First-principles data

monoclinic Mg$_{2}$BN$_{2}$Cl (C2/c) by HSE06 hybrid DFT => computed least direct gap 5.22 eV
monoclinic Ti$_{3}$CO (110) (C2/c) by r2SCAN meta-GGA => surface energy 1.83 J/m²